DFT results

Task: estimate the GGA-PBEsol result for Ti3Al5 in Pmmm (+2% uniaxial strain along [100]).
Answer: electronic density of states near the Fermi level (within about 0.2 eV) 0.605 states/eV per atom, strain energy per atom 3.003 meV/atom and axial stress under uniaxial loading (tensile positive) 3.154 GPa

Q: What does GGA-PBEsol give for ordered GaP0.5Sb0.5 in P-4m2?
A: The ΔHf is -0.19 eV/atom.

Q: What does GGA-PBE give for CaPdCoSb2 in P-4m2?
A: The electronic density of states near the Fermi level (within about 0.4 eV) is 0.736 states/eV per atom and the highest spin magnetic moment among all atomic sites is 1.132 μ_B.

Q: What does SevenNet-0+D3(BJ) (machine-learned potential) give for B2NP in Cm (-1.2% uniaxial strain along [001])?
A: The strain energy per atom is 1.085 meV/atom and the axial stress under uniaxial loading (tensile positive) is -3.086 GPa.

Task: estimate the SevenNet-0+D3(BJ) (machine-learned potential) result for ordered LaGa0.5Al0.5O3 in R-3.
Answer: lowest optical phonon frequency at Γ (imaginary shown as negative) 27.43 cm⁻¹

Task: estimate the LDA result for Pt3PdSi4 in Pm.
Answer: electronic density of states near the Fermi level (within about 0.2 eV) 0.232 states/eV per atom

Task: estimate the GGA-PBEsol result for YScAlN3 in I4mm.
Answer: atomic volume 11.7 A^3/atom

Task: estimate the SevenNet-l3i5 (machine-learned potential) result for stannite Cu2CdSnS4 in I-42m (+2.4% biaxial strain in the (001) plane, other dimensions held).
Answer: strain energy per atom 9.895 meV/atom and half-trace of the in-plane stress tensor (compression negative) 2.869 GPa